Simulation summary

clean (1-102) face of Al$_2$O$_3$ in the alpha phase, C atom (bonded to 2 H, O and C) of intact adsorbed EtOH, surface coverage 0.82 nm⁻²
functional: HSE06 ΔSCF on r2SCAN+rVV10 geometries
remark: not checked against measurements
C 1s core-level shift (CLS) vs. gas-phase EtOH C bonded to 2 H, O and C: 0.04 eV

SiH3N(CH3)2 adsorbed on Co/Si-terminated CoSi(100) precovered with 1.9 (EtCp) per nm², 1.56 nm² cell
functional: optB88-vdW//rev-vdW-DF2
remark: the same calculation in rev-vdW-DF2 missed its lab check on clean surfaces; an adsorbed state may be short-lived; it may split as it lands
surface binding energy of the adsorbate, E$_b$ (negative if bound): -1.41 eV

clean GaN(10-10) surface, ordered monolayer of the carboxylic acid C13H10O2 (R-COOH → RCOO* + H*, R = biphenyl-4-yl, H* on a surface anion), packing density 3.04 molecules/nm², 1 per supercell
functional: optB88-vdW on rev-vdW-DF2 geometries
remark: not checked against measurements
energy of reaction per attached molecule starting from the unfunctionalised substrate and the gas (negative if downhill): -4.48 eV

GeS$_2$ (amorphous), reaction S-S + H2 → S-H + H-S of one molecule with one S-S bond, reaction at the bond whose TS lies lowest of those examined
functional: r2SCAN on r2SCAN+rVV10 geometries
remark: barely checked against measurements; a learned potential made the glass; probably about 0.2 eV too low, to judge by coupled cluster on molecules
activation energy relative to the molecule's lowest-energy state next to the bond: 2.08 eV

rutile titanium dioxide (#136), Ir replacing Ti, charge +3, spin 1, about D2h symmetry, nucleus: Ti with 6 O at 1.84 to 2.10 Å, 3.08 Å from the atom with the most spin, mean of 2 alike
functional: DD-PBE0 on HSE06 geometries
remark: hardly checked against measurements for such a metal; the ground state is unsure
isotropic part of the ⁴⁷Ti hyperfine tensor: -5.09 MHz
dipolar hyperfine constant T for ⁴⁷Ti (A∥ = a$_{iso}$ + 2T): -1.10 MHz

purple plague (AuAl$_2$) (#225), vacancy-mediated Co diffusion, replacing aluminum, with an aluminum-site vacancy as its partner
functional: r²SCAN
q$_{Bader}$(Co) at the transition state: -0.39 e
Co magnetic moment at the saddle point: 1.36 μB
transition-state relaxation volume: -6.0 Å3
d$_{min}$(Co-Al) at the TS: 2.58 Å
d$_{min}$(Co-Au) at the TS: 2.88 Å

vacuum-separated ZrO$_2$ (101) slab containing 8 cation planes and constructed from the non-centrosymmetric orthorhombic structure (space group Pca2_1), polar axis along c, under -1.5% biaxial strain, 1 OH⁻ adsorbed on the positive surface and 1 H⁺ on the negative surface per 36 Å² cell
functional: PBEsol on r2SCAN+rVV10 geometries
remark: not checked against measurements; the bare film is only metastable
reaction energy relative to the bare film per pair of charges added to the surfaces, with uptake of H$_2$O (negative if favorable): -3.278 eV

hydroxylated hexagonal-phase La$_2$O$_3$ (0001) (OH coverage = 10.0 nm⁻²), reaction O-TaCl4* + H2O → O-TaCl3(OH)* + HCl (co-reactant's ligand exchange; following O-H* + TaCl5 → O-TaCl4* + HCl; the grafted Ta is bonded to two O of the surface; one surface proton has also moved), 1.20 nm² supercell
functional: r2SCAN+rVV10
remark: that state lies past the path's highest saddle
zero-point vibrational contribution to ΔE$_{ads}$ in the pre-reaction state: 0.10 eV

CH$_3$CH$_2$O adsorbed on Mo(110) already carrying 10.7 CO adsorbates per square nanometre, supercell area of 1.12 nm²
functional: rev-vdW-DF2
remark: this method missed its lab check on clean surfaces
ΔE$_f$ (vs. CH$_4$(g), H$_2$O(g), H$_2$(g)): 0.66 eV
adsorption energy penalty vs. the clean surface (positive = weaker binding): 0.82 eV

alpha-quartz silica (#154), P replacing Si paired with an O self-interstitial, spin-polarized, total moment 0 μB at charge state +1 and 1 μB at charge state 0, not the lowest-energy structure but a metastable one at charge state 0
functional: HISS
remark: a lower electronic state was found; from an extrapolated curve; such values missed their lab check
energy released on relaxing charge state 0 from the equilibrium geometry of charge state +1 to its own: 5.70 eV

reaction Pt(MeCp)(CH3)3* → Pt(cyclo[C(CH2)CHCHCHCH])(CH3)3* + H* on Pt(111)
functional: rev-vdW-DF2
TS C···H distance (bond cleavage): 1.68 Å
absolute value of the transition-state imaginary frequency, frozen slab: 419 1/cm
net Bader charge of the adsorbate at the transition state: 0.44 e
ZPE correction to the forward barrier: -0.15 eV

diamond cubic silicon, Bi on a lattice site paired with Sb on a lattice site, net magnetization 0 μB (q = +2), 1 μB (q = +1)
functional: DD-r2SCAN
remark: the pair isn't bound at some charges; such values missed their lab check
classical (Franck-Condon) emission energy for radiative electron capture at charge +2: 0.39 eV
vertical defect-to-conduction-band transition energy, initial charge +1: 0.45 eV
vertical photoluminescence energy for hole capture at charge +1: 0.70 eV
vertical absorption energy for exciting a valence band electron to the defect at charge +2: 0.76 eV

Na atom inserted into amorphous Y$_2$O$_3$, defect charge +1, ensemble average over cells
functional: r2SCAN+rVV10 on r2SCAN geometries
remark: not checked against measurements; a learned potential made the glass; a lower path may be missing
diffusion barrier for 10 Å of travel starting at the global-minimum site: 3.20 eV

amorphous In-Ga-Zn-O (In:Ga:Zn = 3:2:1), O atom (bonded to 3 In and 1 Ga; to 2 In and 1 Ga without the defect; 3.96 Å from the defect) at interstitial H (charge -1; as a hydroxyl; nearest metals Ga at 2.3 Å, Ga at 2.5 Å, In at 2.6 Å, In at 3.1 Å and In at 3.2 Å)
functional: r²SCAN
remark: such values missed their lab check; a learned potential made the glass; metals trap two of the electrons, and in HSE06 such forms are almost never as stable as charge +1; includes a lasting rearrangement of the glass
electric quadrupole coupling constant C_Q of the O-17 nucleus: -2.02 MHz
asymmetry parameter of the nuclear quadrupole interaction: 0.86

sulfur in-diffusion at Rh(100), 1.7 S atoms/nm² coverage, out of the favoured surface site into the favoured site 2.15 to 4.3 Å below the surface
functional: RPBE + harmonic transition-state theory on rescaled rev-vdW-DF2 geometries and vibrations
remark: not checked against measurements; the saddle leads to a state with a displaced host atom
base-10 logarithm of the rate constant in s⁻¹ at 200 °C: -35.8
base-10 logarithm of the rate constant in s⁻¹ at 300 °C: -27.3
base-10 logarithm of the rate constant in s⁻¹ at 400 °C: -21.4

product complex of the gas-phase protolysis Sc(Me-amd)Cp2 + HCl → ScCp2Cl + HMe-amd, singlet; HMe-amd: N,N'-dimethylacetamidine, Me-amd: N,N'-dimethylacetamidinate
functional: ωB97X-D3(BJ)
Sc-N bond length (bond that breaks during the reaction): 2.31 Å
Mayer bond order of the Sc–N bond broken in the reaction: 0.41
H-Cl bond length (bond that breaks during the reaction): 2.10 Å
Mayer bond order of the H–Cl bond broken in the reaction: 0.17
distance between the Sc and Cl atoms that become bonded in the reaction: 2.47 Å
Sc-Cl MBO (bond formed on reaction): 0.83

TiAlN$_2$ (#141), V_N–Br complex, Br environment Al_3Ti_3N_10
functional: r²SCAN
remark: not checked against measurements; the small cell strains the interstitial, raising its energy
binding energy E$_b$ between the vacancy and the Br interstitial (zero-point vibrations omitted, positive if binding is favourable): 6.22 eV
vacancy trapping energy of interstitial bromine with zero-point correction (positive when trapping is favorable): 6.22 eV

boron phosphide (BP) (#216), under uniaxial tension along [110], all other stress components relaxed
functional: r²SCAN
stored elastic energy at 1% elongation: 1.5 meV per atom
stored elastic energy at 2.5% elongation: 8.7 meV per atom
stored elastic energy at 5% elongation: 32.9 meV per atom
stored elastic energy at 7.5% elongation: 70.2 meV per atom
stored elastic energy at 10% elongation: 118.2 meV per atom
stored elastic energy at 12.5% elongation: 174.8 meV per atom

gas-phase ligand metathesis Sn(N(CH$_3$)$_2$)4 + BH$_3$ → SnH(N(CH$_3$)$_2$)3 + BH$_2$N(CH$_3$)$_2$
functional: PW6B95-D3(BJ)//ωB97X-D3(BJ)
remark: not checked against measurements
enthalpy of the singlet transition state relative to the separated reactants at 298 K: -118.3 kJ mol⁻¹

H at the Ir(111)/TaN(0001) coincidence interface with N-terminated WC-type TaN, interfacial solute density of one atom per 1.02 nm², 16:13 surface cells in coincidence at 13.9°, TaN side strained by 2.7% and 2.7%
functional: r²SCAN
remark: this method missed its lab check; an idealized interface, with no sites tried inside the TaN; the fracture surfaces are metastable
solute-induced change in the work of separation per solute atom in the Rice-Wang model, solute on the Ir side after fracture (negative = embrittling): -0.11 eV
ΔW$_{sep}$ per unit area, solute staying with the Ir slab on separation: -0.02 J/m^2

an O vacancy with added 2 F near the interface of SiO2 on Si0.75Ge0.25(110) strained to Si, 0.3 Å into the amorphous SiO2 from interface 1
functional: HISS
remark: one site in one model; not checked against measurements
ΔE$_{rxn}$ for passivation at E$_F$ = (E$_C$ + E$_V$)/2 of Si$_{0.75}$Ge$_{0.25}$ (molecular F$_2$ reservoir, negative = exothermic): -8.60 eV
passivation reaction energy (negative if exothermic) from 2 HF, releasing H2 (Fermi level at mid-gap of Si0.75Ge0.25): -2.51 eV

HZO (HfZrO$_4$) (#2), Re replacing Hf, ordered alloy
functional: r2SCAN with HSE06 band edges
remark: such peaks were too low in GaN
peak emission energy E$_{em}$ for hole capture at charge 0 (if radiative): 1.73 eV

wurtzite AlN (P63mc), Co on Al's site, net spin 3 μB at charge -1 and 2 μB at charge -2
functional: HISS
remark: such values missed their lab check
free-to-bound emission linewidth at 0 K (hole capture in charge state -2): 0.58 eV

substrate-free ZrO$_2$ film 6 cation layers thick, cut parallel to the (-111) plane of the monoclinic P21/c crystal, bare slab, 2 In_Zr + 1 V_O per 44 Å² cell, In in the middle layers
functional: PBEsol on r2SCAN+rVV10 geometries
remark: not checked against measurements
dopant solution energy per In atom, bixbyite In$_2$O$_3$ consumed and monoclinic ZrO$_2$ released: 0.996 eV per In
doping-induced change in vacuum-level offset (absolute value): 0.12 eV

orthorhombic (Pca2_1) Hf$_{0.5}$Zr$_{0.5}$O$_2$(001) ferroelectric capacitor with Mo(110) electrodes at zero bias, 8 cation planes thick, ordered alloy, bcc Mo strained to fit the film, abrupt single-domain model, polarization counted from cubic fluorite, with Hf in place of all the outermost cations at its top interface, at the bottom electrode
functional: RPBE on r2SCAN+rVV10 geometries
remark: the same calculation in r2SCAN+rVV10 missed its lab check; includes any change in the interface's bonding
change in electron Schottky barrier height on polarization reversal (P away from minus toward the electrode): -0.06 eV

indium gallium oxide (amorphous, 2 In per 1 Ga), Ga atom (bonded to 5 O; 3.36 Å from the defect) at an O vacancy (charge 0; the missing O was bonded to 2 In and 2 Ga; nearest metals Ga at 1.6 Å, In at 2.1 Å, Ga at 2.2 Å, In at 2.4 Å and Ga at 3.4 Å)
functional: HSE06 on r2SCAN geometries
remark: such values missed their lab check; a learned potential made the glass; the structure isn't a minimum in HSE06
⁷¹Ga NMR quadrupolar coupling parameter C_Q: 7.7 MHz

F-43m ZnTe host with lithium incorporated at 3.12% of the zinc lattice positions (5.6×10²⁰ cm⁻³), neutral dopants in a periodic supercell, lattice constants fixed at the undoped r2SCAN+rVV10 values, without SOC
functional: LAK on r2SCAN geometries
remark: the same calculation in HSE06 missed its lab check
doping-induced increase in optical bandgap: 0.300 eV
optical (conductivity) effective mass of holes: 0.542 mₑ
ħω_p: 1.19 eV

Cu(100) (clean surface), ordered monolayer of the carboxylic acid C12H22O2 (R-COOH → RCOO* + ½ H2, R = undec-10-enyl)
functional: rev-vdW-DF2
remark: this kind of calculation missed its lab check
grafting density σ with minimum energy per molecule (σ = 3.94, 4.51 or 5.26): 5.26 molecules/nm²

substitutional indium on an tantalum site in a-Ta$_{50}$C$_{25}$N$_{25}$, mean across local environments, one per site
functional: PBEsol on r2SCAN geometries
remark: not checked against measurements; a learned potential made the glass; only 1 site gave a value; sites were chosen for an easy hop of the host's atom
impurity–vacancy binding energy with a neighboring V_Ta (positive values mean attraction): 0.62 eV
energy barrier for hopping into an adjacent Ta vacancy: 0.19 eV
Q − Q$_{self}$ for the vacancy hop, with Ta as the self-diffusing atom (barrier difference less binding): -2.21 eV

titanium (Ti) (#194), Cr substituting for Ti at the unstable stacking fault for 1/3[-12-10] slip on (10-10)
functional: r²SCAN
remark: this method probably overstates the magnetism
nearest-neighbor distance of Cr on the site nearest the fault plane: 2.607 Å
shortest bond length of Cr in the bulk-like region away from the fault: 2.836 Å

thermal ALD of MoSi2 on Si-terminated hexagonal MoSi2(10-11) from Mo(N(CH3)2)4, then SiH3CH3, doses: 10 Pa for 2 s then 100 Pa for 10 s, with 5 s purges
functional: a mean-field microkinetic model on r2SCAN+rVV10//rev-vdW-DF2 (worse than guessing on published processes)
remark: this model missed its lab check; growth from the precursor alone may be false; the model has no sink for the precursor's carbon, so any that stays limits growth; saturation is unsure, as dense layers rebuild the surface; unlimited, CVD-like growth from an endless supply of gas, off the film's composition, with solid MoC favoured
net growth per cycle (GPC) of Mo at 400 °C: 120000 atoms/nm²
net growth per cycle (GPC) of Si at 400 °C: 7.2 atoms/nm²

amorphous Ga-Zn oxide (Ga:Zn = 1:1), O atom (neighbours Ga at 1.84 Å (which has 4 O), Ga at 1.89 Å (4 O), Zn at 2.03 Å (4 O)), defect-free, quenched sample 8
functional: r2SCAN ΔSCF
remark: not checked against measurements; a learned potential made the glass
O 1s core-level shift (CLS) from the mean O binding energy in the pristine film: 0.29 eV